DFT results

DFT (r2SCAN) run on BiSbO3 (space group Pna21) finished: net magnetic moment = 0.00 μB per atom
a learned potential, harmonic, on a structure that the potential relaxed and DFT didn't run on ScMgPd (space group P-62m) finished: lowest optical phonon at Γ (negative if imaginary) by a learned potential = 87 cm⁻¹, highest phonon at Γ without the LO shift by a learned potential = 317 cm⁻¹, lowest phonon among the waves that double the cell (negative if imaginary) by a learned potential = 18 cm⁻¹, most imaginary phonon (negative, or 0 if there is none) by a learned potential = 0 cm⁻¹, top of the phonon spectrum by a learned potential = 317 cm⁻¹, mean phonon frequency by a learned potential = 165 cm⁻¹
DFT (r2SCAN) run on orthorhombic CrYS3 (space group Pnma) finished: density = 4.33 g/cm³, energy above competing phases = 33 meV/atom, cohesive energy = 4.98 eV/atom
DFT (r2SCAN) run on orthorhombic TaMg2N3 (space group Cmc2_1) finished: net magnetic moment = 0.00 μB per atom
the Bethe-Salpeter equation (on r2SCAN's bands) run on triclinic PdPbF8 (space group P-1) finished: binding energy of the lowest singlet exciton by the Bethe-Salpeter equation = 2.669 eV, height of the first bright exciton above the lowest singlet = 1888 meV, total oscillator strength of the first bright exciton = 0.23 per nm³, height of the lowest singlet exciton above the lowest triplet = 474.1 meV
DFT (r2SCAN) run on ZrNb7 (space group R-3m) finished: volume = 18.6 Å³ per atom
hybrid DFT (HSE06) run on triclinic SnHgKF6 (space group P-1) finished: computed band gap = 3.98 eV
DFT (r2SCAN) run on BaMg2Sn2 (space group P4/nmm) finished: share of sunlight that a flat surface absorbs = 49 %, plasmonic quality −ε1/ε2 at 555 nm = 0.00, reflectance at 555 nm = 42 %, transmittance of daylight through a film 10 nm thick = 22 %, contrast of the reflectance between polarisations at 555 nm = 15 points
hybrid DFT (HSE06) run on α-bismuth niobate finished: net magnetic moment = 0.00 μB per atom
hybrid DFT (HSE06) run on orthorhombic lithium antimonate (space group Pnna) finished: computed band gap = 4.28 eV
r2SCAN+rVV10 run on orthorhombic CaAgO2 (space group Cmme) finished: net magnetic moment = 0.00 μB per atom
DFT (r2SCAN) run on monoclinic Co2NdB2 (space group P2_1/c) finished: formation energy = -0.41 eV per atom
DFT (r2SCAN) run on tetragonal TiScN2 (space group P4/mmm) finished: density = 4.85 g/cm³, energy above competing phases = 37 meV/atom, cohesive energy = 6.60 eV/atom, states at Fermi level = 0.28 per eV per atom
DFT (r2SCAN) run on K3Ga8Sn (space group I-4m2) finished: formation energy = -0.17 eV per atom
DFT (r2SCAN) run on orthorhombic CuAc2CsTeS3 (space group Cmcm) finished: density = 5.58 g/cm³, energy above competing phases = 40 meV/atom, cohesive energy = 4.66 eV/atom
DFT (r2SCAN) run on triclinic Li4Na2Br3Cl3 (space group P1) finished: electronic permittivity = 2.43, lowest optical vibration at Γ = 54 cm⁻¹, highest vibration at Γ, with the longitudinal shift = 409 cm⁻¹, mean frequency of the polar vibrations = 142 cm⁻¹
r2SCAN+rVV10 run on monoclinic aluminium vanadate (space group C2/m) finished: formation energy = -2.89 eV per atom
DFT (r2SCAN) run on orthorhombic InCa2N (space group Cmcm) finished: spin polarisation of the current, negative for the minority spin = 0.0 %, lowest plasma frequency of any direction = 0.54 eV, highest plasma frequency of any direction = 3.95 eV, resistivity times mean free path = 33.5 10⁻¹⁶ Ω m², resistivity times mean free path, along the best axis = 17.2 10⁻¹⁶ Ω m², resistivity times mean free path, along the worst axis = 486.4 10⁻¹⁶ Ω m²
DFT (r2SCAN) run on cubic TiK2TeO6 (space group Fm-3m) finished: density = 4.87 g/cm³, energy above competing phases = 23 meV/atom, cohesive energy = 4.66 eV/atom
r2SCAN+rVV10 run on CuGeP2 (space group P-4m2) finished: net magnetic moment = 0.00 μB per atom
hybrid DFT (HSE06) run on monoclinic LaOBr3 (space group P2_1) finished: computed least direct gap = 2.78 eV
r2SCAN+rVV10 run on trigonal AlSrSiH (space group P3m1) finished: density-of-states mass of the electrons = 1.87 mₑ, electron mass in the lightest direction = 0.25 mₑ, electron mass in the heaviest direction = 1.65 mₑ, electrons' distance to the next band at their edge = 1.81 eV, density-of-states mass of the holes = 0.85 mₑ, hole mass in the lightest direction = 0.65 mₑ
DFT (r2SCAN) run on cubic IrSrNaH6 (space group F-43m) finished: formation energy = -0.65 eV per atom
hybrid DFT (HSE06) run on Ra2PbF6 (space group Imm2) finished: formation energy = -3.40 eV per atom
hybrid DFT (HSE06) run on orthorhombic HgNaPO4 (space group Cmcm) finished: computed least direct gap = 3.64 eV
DFT (r2SCAN) run on monoclinic VUTlO6 (space group P2_1/c) finished: net magnetic moment = 0.00 μB per atom
DFT (r2SCAN) run on tetragonal Li3RbBr4 (space group I-42m) finished: volume = 28.3 Å³ per atom
rev-vdW-DF2 run on monoclinic Hg2I2ClF (space group Cm) finished: volume = 30.4 Å³ per atom
hybrid DFT (HSE06) run on tetragonal HgCuTlI4 (space group I-4) finished: computed least direct gap = 2.33 eV, density = 5.61 g/cm³, energy above competing phases = 22 meV/atom
hybrid DFT (HSE06) run on orthorhombic Zr2PbBaO6 (space group Amm2) finished: computed least direct gap = 5.15 eV, density = 7.05 g/cm³, energy above competing phases = 31 meV/atom
DFT (PBEsol) run on hexagonal Tl3Sr (space group P6_3/mmc) finished: resistivity at 300 K = 42.1 μΩ cm
r2SCAN+rVV10 run on orthorhombic TlKCl (space group Cmcm) finished: width of the clear window above the lowest plasmon = 0.14 eV, width of the hyperbolic range of photon energy = 2.30 eV, chroma C* = 14, lightness L* = 76, redness a* = 4, yellowness b* = 14